Simulation summary

Q: What does detailed balance with unit sticking on r2SCAN+rVV10//rev-vdW-DF2 give for CH3CH(CH3)NCH2 on Al/Ni-terminated NiAl(110) (remark: the same calculation in rev-vdW-DF2 missed its lab check on binding energies)?
A: The log10 of the rate constant for desorption in s⁻¹ at 200 °C is 3.9, the log10 of the rate constant for desorption in s⁻¹ at 300 °C is 6.4 and the log10 of the rate constant for desorption in s⁻¹ at 400 °C is 8.1.

Task: estimate the detailed balance with unit sticking on r2SCAN+rVV10//rev-vdW-DF2 result for SiI2 on a NiSi(010) surface terminated by both Ni and Si atoms (indexed with b < a < c) (remark: the same calculation in rev-vdW-DF2 missed its lab check on binding energies).
Answer: log10 of the rate constant for desorption in s⁻¹ at 200 °C -20.0, log10 of the rate constant for desorption in s⁻¹ at 300 °C -13.5 and log10 of the rate constant for desorption in s⁻¹ at 400 °C -9.0